Calculated properties

trigonal NaCu<sub>2</sub>LaP<sub>2</sub> (P-3m1) by DFT-PBEsol → volume 18.7 Å^3/atom
orthorhombic ordered In<sub>0.5</sub>Ga<sub>1.5</sub>AsBi (Pmm2) by DFT-PBEsol → volume 28.4 Å^3/atom
orthorhombic La<sub>3</sub>LuBiSb<sub>3</sub> (Amm2) by DFT (r2SCAN) → volume 33.9 Å^3/atom
monoclinic C<sub>6</sub>H<sub>9</sub>BF<sub>3</sub>NO (P2<sub>1</sub>/c) by optPBE-vdW (remark: doubtful: the cell isn't fully relaxed) → formation energy from the elements -0.79 eV/atom